DFT results

MACE-MPA-0 (machine-learned potential) predicts that AgYCaGe [C2/m] has a formation energy of -0.5 eV per atom.